amorphous 4:1:1 indium-gallium-zinc oxide, O atom (bonded to 3 In; 2.80 Å from the defect) at an O vacancy holding two H (charge +2; as one H on metal and a hydroxyl; the missing O was bonded to 4 In; nearest metals In at 2.1 Å, In at 2.2 Å, In at 2.3 Å, In at 2.7 Å and In at 3.6 Å); r²SCAN (remark: not checked against measurements; a learned potential made the glass; includes a lasting rearrangement of the glass; without the cell's charged background, about 0.2 eV higher per unit of positive charge; with the core hole its sign may differ); initial-state O 1s binding energy relative to the average for oxygen in the defect-free film -0.17 eV; O 1s binding energy shift in the initial-state approximation, relative to the same atom without the defect 0.04 eV
H-terminated Si(110) (one H per surface Si atom), etch step (*Si)(*SiH)2SiH + H2O(g) → (*Si)(*SiH)SiH(OH) + *SiH2 (H2O breaking the Si-Si chain bond), computational cell spanning 1.25 nm² in the surface plane; r²SCAN+rVV10; ZPE correction to E_a (adsorbed state → TS) -0.07 eV; ZPE(TS) − ZPE(separated reactants) -0.04 eV; ZPE(adsorbed reactant state) − ZPE(separated reactants) 0.03 eV; zero-point energy correction to the reaction energy relative to the separated reactants 0.02 eV
F⁻ + AlCl₂⁺ ion-pair channel of gas-phase AlFCl₂ under electron impact; CCSD(T)//ωB97X-D3(BJ) (remark: not checked against measurements); thermodynamic threshold (T = 0 K) 11.14 eV
fluorinated α-Al2O3(0001), with 10.2 F per nm², reaction Al(hfac)2* + F* → Al vacancy + AlF(hfac)2(g) at a top Al atom (originally bonded to 3 F and 3 O), in a rebuilt form of the surface, 1.37 nm² cell; rev-vdW-DF2//r²SCAN+rVV10 (remark: not checked against measurements; a state may be metastable; the starting site has a lower form; the surface has many rebuilt forms, and lower ones may exist); desorption energy (E_des) of the etch product 4.00 eV
tungstenite (WS₂) (space group P6₃/mmc), Feᵢ; r²SCAN+rVV10; nearest-neighbor Fe-S distance (charge state +1) 2.16 Å; nearest-neighbor Fe-S distance (charge state 0) 2.12 Å
α-cristobalite SiO₂(101) surface with 4.9 single silanol groups per nm², band of the symmetric C-H stretch of CH2 bonded to two C (mixed with the symmetric C-H stretch of CH3 bonded to C; one mode per cell) at the reacting site after the step O-H* + Si(nPr)Cl3 → O-Si(nPr)Cl2* + HCl, cell covering 1.6 square nanometres; rev-vdW-DF2 (remark: such values missed their lab check in r2SCAN+rVV10; the product may have lower forms); harm. freq. 2942 1/cm
gas-phase dissociative ionization e⁻ + TiCp(NH2)2 → TiCp(NH2)⁺ + NH2 + 2 e⁻; ωB97M-V//ωB97X-D3(BJ) (remark: not checked against measurements); thermodynamic threshold (T = 0 K) 9.86 eV
vacuum-separated HfO₂ (001) slab containing 4 cation planes and constructed from the non-centrosymmetric orthorhombic structure (space group Pca2_1), polar c axis, 1×2 supercell, 1 O²⁻ added to the positive surface and as many removed from the negative surface per 52 Å² cell, surfaces labeled by the as-cut polarization; PBEsol on r²SCAN+rVV10 geometries (remark: not checked against measurements; the film left that phase as it relaxed, and what it became depends on the search); slab energy in excess of the bulk crystal divided by the total area of both surfaces 1.620 J m⁻²; E_rel (reference: bulk monoclinic P21/c) 722.2 meV per cation; vacuum level difference between the polar faces (positive minus negative) 0.28 eV
monoclinic Ga₂O₃, W_{Ga}, octahedrally coordinated Ga site, q = +3; HSE; W–O distance (5th to 6th nearest O atoms) 2.02 Å; radial spring constant between tungsten and the 5th to 6th closest oxygen atoms 4.1 eV/Å²
splitting of surface-bound SiCl₂ into adsorbed SiCl and one chlorine adatom on the silicon-terminated (111) face of C54-structure TiSi₂ precovered with 17.6 extra silicon atoms per square nanometer, 1.36 nm² of surface per periodic cell; r²SCAN+rVV10//rev-vdW-DF2 (remark: not checked against measurements; the surface itself rearranges; the layer rearranges into a lower form than its reference; an adsorbed state may be short-lived; the layer has a lower arrangement that the search missed; the search may have missed a lower arrangement of the layer); reaction energy at infinite separation of the adsorbed species 0.12 eV
an isolated pair of neutral Zn and Br atoms, lowest electronic state found, relative to the separate atoms; scalar-relativistic LDA (remark: not checked against measurements); interaction energy at a separation of 1.2 Å 41.93 eV; interaction energy at a separation of 1.3 Å 26.11 eV; interaction energy at a separation of 1.4 Å 15.79 eV; interaction energy at a separation of 1.5 Å 9.025 eV; interaction energy at a separation of 1.6 Å 4.611 eV; interaction energy at a separation of 1.8 Å -0.035 eV
amorphous 3:1:1 indium-gallium-zinc oxide, O atom (bonded to 2 In and 1 Ga at 1.82 to 2.15 Å), quenched, defect-free, sample ID 3; r²SCAN (remark: such values missed their lab check; a learned potential made the glass); NQCC C_Q for ¹⁷O 5.94 MHz; quadrupole asymmetry parameter η 0.21
bare W(110), reaction Ru(EtCp)2 → C14H17Ru* + H* (by C-H scission; Ru(EtCp)2 = bis(ethylcyclopentadienyl)ruthenium) at a full inhibitor layer of butylphosphonic acid (bound by BuPO3H2 → PC4H10O3* + ½ H2; 5.4 per nm²), less one molecule per cell,, 1.48 nm² cell, gas at 10 Pa; transition-state theory on r²SCAN+rVV10 (remark: not checked against measurements; an unconfirmed saddle; assumes that the H is carried off; the reference layer relaxed to a lower form; with estimated vibrations); log10 of the net rate per site in s⁻¹ at 150 °C, ignoring competing reactions -14.6; log10 of the net rate per site in s⁻¹ at 250 °C, ignoring competing reactions -12.2; log10 of the net rate per site in s⁻¹ at 350 °C, ignoring competing reactions -10.5
Ru(0001)/w-Al₀.₈₆Sc₀.₁₄N(0001)/Ru(0001) junction in short circuit, thickness: 8 cation planes, alloy ordering: zigzag chains of the minority cation, electrodes: hcp Ru strained to the film, model: abrupt, single-domain; TASK on r²SCAN+rVV10 geometries (remark: the same calculation in r2SCAN+rVV10 missed its lab check; includes any change in the interface's bonding); change in electron Schottky barrier height on polarization reversal (P away from minus toward the electrode) -0.34 eV
LaNi2Si (space group R-3m), r2SCAN structure; GGA-PBEsol; mean Fermi velocity v_F 5.44 ×10⁵ m/s
amorphous 1:3:2 indium-gallium-zinc oxide, Ga atom (bonded to 4 O at 1.81 to 1.88 Å), quenched, defect-free, sample ID 1; r²SCAN (remark: such values missed their lab check; a learned potential made the glass); ⁷¹Ga quadrupole coupling C_Q (eQV_zz/h) 11.5 MHz; quadrupole asymmetry parameter η 0.61
TiN (100), bare, reaction [C6H6N]* + Ru(EtCp)2 → EtCp* + [C6H6N]Ru(EtCp) (Ru(EtCp)2 = bis(ethylcyclopentadienyl)ruthenium) at a full inhibitor layer of aniline (bound by aniline → C6H6N* + ½ H2; 4.5 per nm²), 10 Pa gas pressure, 1.78 nm² cell; transition-state theory on r²SCAN+rVV10 (remark: not checked against measurements; from a constrained structure, not a true saddle; the final products' energy is unknown; with estimated vibrations); log10 of the net rate per site in s⁻¹ at 150 °C, ignoring competing reactions -74.8; log10 of the net rate per site in s⁻¹ at 250 °C, ignoring competing reactions -60.7; log10 of the net rate per site in s⁻¹ at 350 °C, ignoring competing reactions -51.1
a-InGaZnO₄ (cooling rate 3 K/ps), Ga atom (neighbours O at 1.84, 1.84 and 2.02 Å; nearest metal Zn at 2.78 Å; 2.04 Å from the defect) with the most spin in its sphere at an O vacancy (charge +1; the missing O was bonded to 1 In, 1 Ga and 2 Zn; nearest metals Zn at 1.9 Å, Ga at 2.0 Å, In at 2.5 Å, Zn at 2.9 Å and Ga at 3.7 Å); HSE06 on r²SCAN geometries (remark: not checked against measurements; a learned potential made the glass; this method's Ga and In couplings were 30 to 70% too small in two measured radicals; the isotropic part lacks core polarization; this form is never the stable one in HSE06); ⁶⁹Ga Fermi-contact hyperfine constant 3172 MHz; smallest-magnitude principal value of the ⁶⁹Ga hyperfine tensor 3093 MHz; ⁶⁹Ga hyperfine principal value (intermediate in magnitude) 3095 MHz; largest-magnitude principal value of the ⁶⁹Ga hyperfine tensor 3327 MHz
the gas-phase dissociation AgS → Ag + S; B2GP-PLYP-D3(BJ)//ωB97X-D3(BJ) (remark: not checked against measurements); BDE at 0 K 2.22 eV
O vacancy with added NH near the interface of amorphous Al₂O₃ on amorphous InGaZn₄O₇, 0.1 Å from interface 1 on the amorphous Al₂O₃ side; HISS (remark: one site in one model; the passivant doesn't stay bonded at the defect; not checked against measurements); NH binding energy (positive = bound) vs. the free radical, charge state +1 before and after 4.20 eV; NH binding energy (positive = bound) vs. the free radical, charge state 0 before and after 5.47 eV; energy released on capture of a gas-phase NH radical (E_F = E_VBM + E_g in amorphous InGaZn₄O₇) 5.47 eV
CHNH₂* dissociation to CHNH* + H* on the Al₃Sc(111) surface exposing both Al and Sc; r²SCAN+rVV10//rev-vdW-DF2 (remark: not checked against measurements); reaction energy at infinite separation of the adsorbed species -0.23 eV
gaseous W(NtBu)2⁻, doublet, anion of: bis(tert-butylimido)tungsten; ωB97X-D3(BJ); zero-point vibrational energy 6.871 eV
a-TiO₂ (4.1 OH/nm²), reaction O-[C6H11]* + Hf(NMe2)4 → O-Hf(NMe2)3* + [C6H11]NMe2 (Hf(NMe2)4 = tetrakis(dimethylamido)hafnium) at a full inhibitor layer of 3-hexyne (bound by hexyne + H* → C6H11*; 2.7 per nm²), less one molecule per cell,, 10 Pa gas pressure, 1.46 nm² cell; transition-state theory on r²SCAN+rVV10 (remark: not checked against measurements; one patch of a glass that a learned potential made; with estimated vibrations); log10 of the net rate per site in s⁻¹ at 150 °C, ignoring competing reactions -2.0; log10 of the net rate per site in s⁻¹ at 250 °C, ignoring competing reactions -2.8; log10 of the net rate per site in s⁻¹ at 350 °C, ignoring competing reactions -3.2
a-Ru₈₀Si₂₀, quenched from the melt, no thermal motion; r²SCAN + Kubo-Greenwood on PBEsol geometries (remark: this method missed its lab check on glasses; a learned potential made the glass); ρ_res 129 μΩ-cm
rutile-phase TiO₂ containing 1 Al and 1 Ta in place of Ti atoms per 8 formula units, lowest-energy configuration found, (110) film under 0% biaxial strain, space group Cm, ideal rutile axes with a ≤ b; PBEsol on r²SCAN+rVV10 geometries (remark: not checked against measurements; for one orientation of the dopants); average Born effective charge of Ta along the a axis 7.09 e; average Z*_bb(Ta) 7.09 e; average c-axis Born charge of tantalum 8.60 e; average Born effective charge of O along the a axis -2.90 e; average Z*_bb(O) -2.90 e; average c-axis Born charge of oxygen -3.40 e
brookite TiO₂ with 1 substitutional Mg_Ti and 1 V_O in 8 formula units, relaxed to zero stress, lowest-energy configuration sampled; r²SCAN+rVV10 (remark: this method missed its lab check; these methods wrongly put other TiO2 phases below rutile; the brookite cell's phonons weren't tested); energy relative to rutile -14.0 meV per formula unit
h-BN (space group P63/mmc), B on N's site, at the measured lattice, charge 0, atom: B with 3 N at 1.45 to 1.47 Å, 2.9 Å from the defect; r²SCAN ΔSCF (remark: such values missed their lab check, which had only other elements); B 1s binding energy shift with respect to the pristine bulk 0.08 eV; initial-state contribution to the B 1s core-level shift relative to the perfect crystal 0.15 eV; screening contribution to the B 1s binding-energy shift with respect to the pristine crystal -0.07 eV
54° asymmetrical (-10 -3 -1)//(9 4 -3) grain boundary of CuAl₂ (θ phase); LAK + Landauer transport (remark: the same calculation in r2SCAN missed its lab check on pure metals' clean boundaries); AR 1.07 fΩ m²; average electron reflection coefficient, incident from the (-10 -3 -1) grain 49.5 %; average electron reflection coefficient, incident from the (9 4 -3) grain 49.8 %; G/A (Landauer) 0.4624 ×10¹⁵ S/m²
beta-Si₃N₄ (space group P6₃/m), S_{N}, N site type: 3 × Si at mean 1.74 Å, spin polarization 1 μB at q = -2 and 0 μB at q = -3, metastable minimum used for q = -3; HISS (remark: it has rearranged away from the named sites; one charge is never the lowest (negative U)); configuration-coordinate difference ΔQ between the q = -2 and q = -3 equilibrium geometries 2.49 amu^½ Å; largest shift in atomic position between the relaxed -2 and -3 charge states 0.27 Å
amorphous 10:1:1 indium-gallium-zinc oxide, Ga atom (bonded to 6 O; 3.67 Å from the defect) at an O vacancy holding one H (charge +1; as H on metal; the missing O was bonded to 4 In; nearest metals In at 2.0 Å, In at 2.3 Å, In at 2.6 Å, In at 2.7 Å and Ga at 3.4 Å); r²SCAN (remark: not checked against measurements; a learned potential made the glass; without the cell's charged background, about 0.2 eV higher per unit of positive charge; with the core hole its sign may differ); initial-state Ga 1s binding energy relative to the average for gallium in the defect-free film 0.07 eV; Ga 1s binding energy shift in the initial-state approximation, relative to the same atom without the defect 0.17 eV
asymmetric 90° grain boundary (0 0 -1)/(2 -1 0) in D022 Al3Ti; PBEsol + Landauer transport (remark: the same calculation in r2SCAN missed its lab check on pure metals' clean boundaries); AR 2.99 fΩ m²; average electron reflection coefficient, incident from the (0 0 -1) grain 59.3 %; average electron reflection coefficient, incident from the (2 -1 0) grain 61.3 %; G/A (Landauer) 0.2019 ×10¹⁵ S/m²
BaRh₂Si₂ (space group P2₁/c), relaxed using the r2SCAN functional, b the shortest axis and a the longest; r²SCAN + Boltzmann transport with a constant mean free path (remark: this method missed its lab check; the mean Hall coefficient's sign depends on the scattering that is assumed; the bands' parts of the mean Hall coefficient nearly cancel, so unequal scattering could change even its sign; so anisotropic that a polycrystal's value can lie far from the mean); direction-averaged ordinary low-field Hall coefficient R_H at 295 K (negative for electrons) 0.353 ×10⁻¹⁰ m³/C